DFT results

crystal & case & theory & remark & result \\
\hline
amorphous In-Ga-Zn oxide (In:Ga:Zn = 3:2:1) & O atom (bonded to 1 In and 2 Ga; 3.09 Å from the defect) at an O vacancy holding one H (charge +1; as H on metal; the missing O was bonded to 2 In, 1 Ga and 1 Zn; nearest metals Ga at 1.8 Å, Zn at 2.1 Å, In at 2.2 Å, In at 2.5 Å and In at 3.4 Å) & HSE06 on r2SCAN geometries & such values missed their lab check; a learned potential made the glass & quadrupole coupling C_Q of ¹⁷O 4.29 MHz \\
amorphous oxide of In and Zn in the atomic ratio 5:1 & O atom (of a hydroxyl; neighbours In at 2.17 Å (which has 5 O), In at 2.25 Å (6 O), In at 2.28 Å (6 O); H at 0.995 Å; 0.99 Å from the defect) at interstitial H (charge -1; as a hydroxyl; nearest metals In at 2.6 Å, In at 2.6 Å, In at 2.7 Å, Zn at 2.9 Å and In at 2.9 Å) & r²SCAN & such values missed their lab check; a learned potential made the glass; it may ionize in a larger cell; metals trap two of the electrons, and in HSE06 such forms are almost never as stable as charge +1; includes a lasting rearrangement of the glass & quadrupole coupling C_Q of ¹⁷O -4.90 MHz; field-gradient asymmetry η 0.71 \\
amorphous oxide of In and Zn in the atomic ratio 1:5 & O atom (bonded to 2 In and 2 Zn; 2.53 Å from the defect) at an O vacancy (charge +2; the missing O was bonded to 4 Zn; nearest metals Zn at 1.9 Å, Zn at 2.2 Å, Zn at 2.5 Å, Zn at 2.5 Å and Zn at 3.3 Å) & LAK on r2SCAN geometries & such values missed their lab check; a learned potential made the glass; the sign means little, as η is near 1 & quadrupole coupling C_Q of ¹⁷O 1.67 MHz \\
amorphous In-Ga-Zn oxide (In:Ga:Zn = 1:2:1) & O atom (bonded to 2 In and 2 Ga at 1.92 to 2.52 Å), defect-free, quenched sample 8 & r2SCAN with semicore states & such values missed their lab check; a learned potential made the glass & quadrupole coupling C_Q of ¹⁷O -4.02 MHz \\
amorphous In-Ga oxide (In:Ga = 2:1) & O atom (bonded to 4 In; 3.54 Å from the defect) at interstitial H (charge -1; as a hydroxyl; nearest metals Ga at 2.3 Å, In at 2.4 Å, In at 2.5 Å, In at 2.7 Å and In at 2.8 Å) & HSE06 on r2SCAN geometries & such values missed their lab check; a learned potential made the glass; it may ionize in a larger cell; metals trap two of the electrons, and in HSE06 such forms are almost never as stable as charge +1 & quadrupole coupling C_Q of ¹⁷O 1.69 MHz \\
amorphous In-Ga oxide (In:Ga = 3:1) & O atom (bonded to 3 In and 1 Ga; 3.89 Å from the defect) at interstitial H (charge +1; as a hydroxyl; nearest metals In at 2.5 Å, In at 2.7 Å, In at 2.9 Å, In at 3.0 Å and In at 3.1 Å) & LAK on r2SCAN geometries & such values missed their lab check; a learned potential made the glass & quadrupole coupling C_Q of ¹⁷O 4.53 MHz \\
amorphous In-Ga oxide (In:Ga = 1:1) & O atom (bonded to 3 In and 1 Ga; 3.25 Å from the defect) at an O vacancy holding one H (charge +1; as H on metal; the missing O was bonded to 2 In and 2 Ga; nearest metals Ga at 2.1 Å, In at 2.2 Å, Ga at 2.4 Å, In at 2.9 Å and In at 3.4 Å) & LAK on r2SCAN geometries & such values missed their lab check; a learned potential made the glass; the structure isn't a minimum in HSE06 & quadrupole coupling C_Q of ¹⁷O 2.57 MHz \\
amorphous Ga-Zn oxide (Ga:Zn = 1:1) & O atom (bonded to 3 Ga and 1 Zn; 3.47 Å from the defect) at an O vacancy (charge +2; the missing O was bonded to 2 Ga and 1 Zn; nearest metals Zn at 1.6 Å, Ga at 2.2 Å, Ga at 2.6 Å, Zn at 3.2 Å and Ga at 3.3 Å) & r²SCAN & such values missed their lab check; a learned potential made the glass; includes a lasting rearrangement of the glass & quadrupole coupling C_Q of ¹⁷O 2.47 MHz; field-gradient asymmetry η 0.13 \\
amorphous oxide of Ga and Zn in the atomic ratio 1:5 & O atom (bonded to 1 Ga and 3 Zn; 2.83 Å from the defect) at an O vacancy holding two H (charge 0; as two H on metals; the missing O was bonded to 2 Ga and 1 Zn; nearest metals Ga at 1.8 Å, Zn at 2.0 Å, Ga at 2.8 Å, Zn at 3.2 Å and Zn at 3.3 Å) & r²SCAN & such values missed their lab check; a learned potential made the glass; includes a lasting rearrangement of the glass & quadrupole coupling C_Q of ¹⁷O -3.03 MHz; field-gradient asymmetry η 0.24 \\
amorphous In-Ga oxide (In:Ga = 1:5) & O atom (bonded to 3 Ga; 3.41 Å from the defect) at an O vacancy (charge 0; the missing O was bonded to 3 Ga; nearest metals Ga at 1.4 Å, Ga at 1.7 Å, Ga at 2.8 Å, Ga at 3.1 Å and Ga at 3.3 Å) & HSE06 on r2SCAN geometries & such values missed their lab check; a learned potential made the glass; includes a lasting rearrangement of the glass & quadrupole coupling C_Q of ¹⁷O 3.55 MHz \\
amorphous mixed oxide of indium, gallium and zinc in the atomic proportions 1:3:2 & O atom (bonded to 1 In, 1 Ga and 1 Zn at 1.88 to 2.08 Å), pristine structure from quench run 8 & LAK on r2SCAN geometries & such values missed their lab check; a learned potential made the glass & quadrupole coupling C_Q of ¹⁷O 2.78 MHz \\
amorphous oxide of In and Zn in the atomic ratio 1:2 & O atom (bonded to 1 In and 4 Zn at 1.94 to 2.26 Å), pristine structure from quench run 5 & LAK on r2SCAN geometries & such values missed their lab check; a learned potential made the glass & quadrupole coupling C_Q of ¹⁷O -1.26 MHz \\
amorphous mixed oxide of indium, gallium and zinc in the atomic proportions 5:1:6 & O atom (bonded to 2 In and 2 Zn; 3.16 Å from the defect) at an O vacancy (charge +2; the missing O was bonded to 2 In and 2 Zn; nearest metals Zn at 2.1 Å, In at 2.2 Å, In at 2.6 Å, Zn at 2.8 Å and Zn at 3.1 Å) & r²SCAN & such values missed their lab check; a learned potential made the glass & quadrupole coupling C_Q of ¹⁷O -3.64 MHz; field-gradient asymmetry η 0.15 \\
amorphous mixed oxide of indium, gallium and zinc in the atomic proportions 2:1:3 & O atom (bonded to 2 In and 1 Ga; 3.24 Å from the defect) at an O vacancy with one H 3.6 Å away (charge -1; as H on metal; the missing O was bonded to 1 In, 2 Ga and 1 Zn; the metals nearest to the vacant site are Ga at 1.3 Å, In at 1.7 Å, Zn at 2.7 Å, Ga at 3.1 Å and Zn at 3.3 Å) & HSE06 on r2SCAN geometries & such values missed their lab check; a learned potential made the glass; metals trap two of the electrons, and in HSE06 such forms are almost never as stable as charge +1 & quadrupole coupling C_Q of ¹⁷O 4.72 MHz \\
amorphous oxide of In and Zn in the atomic ratio 1:1 & O atom (bonded to 3 In and 1 Zn; to 2 In and 1 Zn without the defect; 3.73 Å from the defect) at an O vacancy holding one H (charge +1; as H on metal; the missing O was bonded to 1 In and 3 Zn; nearest metals Zn at 2.0 Å, In at 2.2 Å, Zn at 2.3 Å, In at 3.0 Å and Zn at 3.1 Å) & r²SCAN & such values missed their lab check; a learned potential made the glass; includes a lasting rearrangement of the glass & quadrupole coupling C_Q of ¹⁷O 3.09 MHz; field-gradient asymmetry η 0.16 \\
amorphous mixed oxide of indium, gallium and zinc in the atomic proportions 4:1:1 & O atom (bonded to 2 In, 1 Ga and 1 Zn at 1.94 to 2.22 Å), pristine structure from quench run 7 & LAK on r2SCAN geometries & such values missed their lab check; a learned potential made the glass; the sign means little, as η is near 1 & quadrupole coupling C_Q of ¹⁷O -2.71 MHz \\
amorphous mixed oxide of indium, gallium and zinc in the atomic proportions 2:1:2 & O atom (bonded to 4 Zn; 3.59 Å from the defect) at an O vacancy (charge 0; the missing O was bonded to 1 Ga and 3 Zn; nearest metals Zn at 1.2 Å, Ga at 1.9 Å, Zn at 2.3 Å, Zn at 2.6 Å and Zn at 3.6 Å) & r²SCAN & such values missed their lab check; a learned potential made the glass & quadrupole coupling C_Q of ¹⁷O -1.91 MHz; field-gradient asymmetry η 0.65 \\
amorphous In2O3 & O atom (bonded to 4 In; 3.49 Å from the defect) at an O vacancy holding two H (charge 0; as two H on metals; the missing O was bonded to 4 In; nearest metals In at 2.1 Å, In at 2.2 Å, In at 2.4 Å, In at 2.9 Å and In at 3.9 Å) & LAK on r2SCAN geometries & such values missed their lab check; a learned potential made the glass & quadrupole coupling C_Q of ¹⁷O 2.43 MHz \\
amorphous mixed oxide of indium, gallium and zinc in the atomic proportions 1:1:2 & O atom (bonded to 3 In; 2.72 Å from the defect) at interstitial H (charge -1; as H on metal; nearest metals Zn at 1.7 Å, Zn at 1.8 Å, Zn at 2.8 Å, Zn at 3.0 Å and In at 3.0 Å) & LAK on r2SCAN geometries & such values missed their lab check; a learned potential made the glass; usually not the lowest form at this charge & quadrupole coupling C_Q of ¹⁷O 4.62 MHz \\
amorphous mixed oxide of indium, gallium and zinc in the atomic proportions 2:3:1 & O atom (neighbours Ga at 1.87 Å (which has 6 O), In at 2.08 Å (6 O), In at 2.12 Å (5 O); 3.84 Å from the defect) at an O vacancy (charge +2; the missing O was bonded to 2 In and 2 Zn; nearest metals In at 1.8 Å, Zn at 2.0 Å, Zn at 2.3 Å, In at 3.0 Å and Ga at 3.3 Å) & r²SCAN & such values missed their lab check; a learned potential made the glass & quadrupole coupling C_Q of ¹⁷O 4.59 MHz; field-gradient asymmetry η 0.78 \\
amorphous oxide of In and Ga in the atomic ratio 1:2 & O atom (bonded to 3 Ga; 3.72 Å from the defect) at an O vacancy holding one H (charge +1; as H on metal; the missing O was bonded to 1 In and 2 Ga; nearest metals Ga at 1.9 Å, In at 2.2 Å, Ga at 2.3 Å, Ga at 3.1 Å and Ga at 3.7 Å) & r²SCAN & such values missed their lab check; a learned potential made the glass & quadrupole coupling C_Q of ¹⁷O 6.70 MHz; field-gradient asymmetry η 0.26 \\
amorphous oxide of Ga and Zn in the atomic ratio 5:1 & O atom (bonded to 3 Ga; 2.50 Å from the defect) (the higher in coupling of 2 such) at an O vacancy holding two H (charge +2; as one H on metal and a hydroxyl; the missing O was bonded to 3 Ga; nearest metals Ga at 1.8 Å, Ga at 2.0 Å, Ga at 2.2 Å, Ga at 3.1 Å and Zn at 3.6 Å) & LAK on r2SCAN geometries & such values missed their lab check; a learned potential made the glass & quadrupole coupling C_Q of ¹⁷O 3.99 MHz \\
amorphous mixed oxide of indium, gallium and zinc in the atomic proportions 5:1:3 & O atom (bonded to 3 In; 1.46 Å from the defect) at interstitial H (charge +1; as a hydroxyl; nearest metals In at 2.6 Å, In at 2.6 Å, In at 2.7 Å, In at 2.7 Å and In at 2.8 Å) & r²SCAN & such values missed their lab check; a learned potential made the glass; the sign means little, as η is near 1 & quadrupole coupling C_Q of ¹⁷O 2.22 MHz; field-gradient asymmetry η 0.94 \\
amorphous Ga-Zn oxide (Ga:Zn = 2:1) & O atom (neighbours Ga at 1.88 Å (which has 4 O), Ga at 1.91 Å (4 O), Zn at 1.93 Å (3 O); 2.98 Å from the defect) at an O vacancy (charge +2; the missing O was bonded to 2 Ga and 1 Zn; nearest metals Zn at 2.6 Å, Zn at 3.0 Å, Ga at 3.1 Å, Ga at 3.2 Å and Ga at 3.6 Å) & LAK on r2SCAN geometries & such values missed their lab check; a learned potential made the glass & quadrupole coupling C_Q of ¹⁷O 6.14 MHz; field-gradient asymmetry η 0.30 \\
amorphous In-Ga-Zn oxide (In:Ga:Zn = 1:3:6) & O atom (bonded to 2 Ga and 1 Zn; 2.62 Å from the defect) at interstitial H (charge -1; as H on metal; nearest metals Zn at 1.6 Å, Zn at 1.7 Å, Zn at 2.8 Å, Zn at 2.8 Å and Ga at 2.9 Å) & HSE06 on r2SCAN geometries & such values missed their lab check; a learned potential made the glass; usually not the lowest form at this charge; includes a lasting rearrangement of the glass & quadrupole coupling C_Q of ¹⁷O 6.04 MHz \\
amorphous In-Zn oxide (In:Zn = 2:1) & O atom (bonded to 4 In at 2.14 to 2.22 Å), defect-free, quenched sample 4 & LAK on r2SCAN geometries & such values missed their lab check; a learned potential made the glass & quadrupole coupling C_Q of ¹⁷O -1.47 MHz \\
amorphous mixed oxide of indium, gallium and zinc in the atomic proportions 2:1:1 & O atom (bonded to 2 In, 1 Ga and 1 Zn; 2.84 Å from the defect) at an O vacancy holding one H (charge +1; as H on metal; the missing O was bonded to 1 In, 2 Ga and 1 Zn; nearest metals Ga at 1.8 Å, Zn at 1.8 Å, In at 2.2 Å, Ga at 2.9 Å and In at 3.7 Å) & LAK on r2SCAN geometries & such values missed their lab check; a learned potential made the glass & quadrupole coupling C_Q of ¹⁷O 2.11 MHz \\
amorphous mixed oxide of indium, gallium and zinc in the atomic proportions 10:1:1 & O atom (bonded to 3 In at 2.06 to 2.11 Å), pristine structure from quench run 7 & LAK on r2SCAN geometries & such values missed their lab check; a learned potential made the glass & quadrupole coupling C_Q of ¹⁷O 3.15 MHz \\
amorphous mixed oxide of indium, gallium and zinc in the atomic proportions 1:4:1 & O atom (neighbours Ga at 1.91 Å (which has 4 O), Ga at 1.94 Å (5 O), Ga at 2.04 Å (5 O), In at 2.51 Å (6 O); 2.64 Å from the defect) at an O vacancy holding one H (charge +1; as H on metal; the missing O was bonded to 2 Ga; nearest metals Ga at 1.8 Å, Ga at 2.4 Å, Zn at 2.7 Å, Ga at 2.9 Å and Zn at 3.0 Å) & r²SCAN & such values missed their lab check; a learned potential made the glass & quadrupole coupling C_Q of ¹⁷O 3.88 MHz; field-gradient asymmetry η 0.78 \\